Simulation summary

When layer of P adatoms on the (110) surface of CoAl with mixed Al-Co termination (supercell area of 0.91 nm²) is calculated with r2SCAN+rVV10//rev-vdW-DF2 (remark: not checked against measurements; the slab's lower magnetic state isn't used), the E<sub>form</sub> per adsorbate (mean, 1.1 nm⁻², reference states PH<sub>3</sub>(g), H<sub>2</sub>(g)) is -1.69 eV, the E<sub>form</sub> per adsorbate (mean, 4.4 nm⁻², reference states PH<sub>3</sub>(g), H<sub>2</sub>(g)) is -1.67 eV, the E<sub>form</sub> per adsorbate (mean, 11.0 nm⁻², reference states PH<sub>3</sub>(g), H<sub>2</sub>(g)) is -1.12 eV, the E<sub>form</sub> per adsorbate (mean, 13.2 nm⁻², reference states PH<sub>3</sub>(g), H<sub>2</sub>(g)) is -1.04 eV, the E<sub>form</sub> per adsorbate (mean, 15.4 nm⁻², reference states PH<sub>3</sub>(g), H<sub>2</sub>(g)) is -0.91 eV and the E<sub>form</sub> per adsorbate (mean, 17.6 nm⁻², reference states PH<sub>3</sub>(g), H<sub>2</sub>(g)) is -0.81 eV.